First-principles data

Formula & System & Method & Scissile Hf–C bond distance [Å] & MBO of the Hf–C bond that breaks in the reaction & Scissile Si–Cl bond distance [Å] & MBO of the Si–Cl bond that breaks in the reaction & d(Hf–Cl) for the bond formed by the reaction [Å] & Mayer bond order (MBO) of the Hf–Cl bond created during the reaction \\
\hline
transition state of the gas-phase reaction Hf(CH3)2Cp2 + SiCl(OSiH3)3 → Hf(CH3)2CpCl + Si(OSiH3)3(cyclo[CHCHCHCHCH]) & singlet path, step 2 of 2; second reactant: a molecular model of a chloride; surface modeled: silica & ωB97X-D3(BJ) & 2.54 & 1.07 & 3.49 & 0.07 & 3.21 & 0.33 \\